DFT results

Crystal & Space group & System & Method & Remark & Result \\
\hline
orthorhombic Sr2Si & Pnma & P on Si's site, in the growth that favours it most & r2SCAN with HSE06 band edges & further charges may be stable & formation energy in the +1 charge state with the Fermi level at the valence band maximum -0.48 eV; formation energy in the 0 charge state with the Fermi level at the valence band maximum 0.33 eV \\
germanium monoxide & Pca2$_{1}$, No. 29 & Li$_{\mathrm{i}}$ defect, at the chemical potential limit most favorable to the defect & r2SCAN+rVV10 with HSE06 band edges & further charges may be stable & formation energy in the +1 charge state with the Fermi level at the valence band maximum 0.76 eV \\